DFT results

| Formula | Symmetry | Case | Functional | Remark | Result | measured |
|---|---|---|---|---|---|---|
| monoclinic Ba2Y2O5 | C2/m | - | PBEsol | - | enthalpy of formation -3.2 eV/atom | - |
| Zr3Rh | Pm-3n | - | HSE06 | - | volume per atom 20 A^3/atom | - |
| rhombohedral Hf3Ge3N8 | R-3m | - | PBEsol | - | bulk modulus 213 GPa | - |
| triclinic Ag4Zn2Si2Se7S | P1 | - | r2SCAN | - | volume per atom 24 A^3/atom | - |
| cubic Al2VAsO8 | F-43m | - | HSE06 | - | volume per atom 11 A^3/atom | - |
| cubic Ce3YO | Pm-3m | under 0.5 GPa pressure | PET-OMat-S (machine-learned potential) | without LO-TO splitting | highest phonon wavenumber at q = 0 (without LO–TO splitting) 344 cm-1 | - |
| sphalerite-type CdTe | - | under 2 GPa pressure | HSE06 | - | calculated minimum direct energy gap 1.684 eV | CdTe (F-43m) at ambient pressure: band gap = 1.45 eV (bulk) |
| monoclinic Mg3Nb2O8 | C2/m | - | r2SCAN+D3(BJ)-ATM | - | calculated minimum direct energy gap 4.933 eV | - |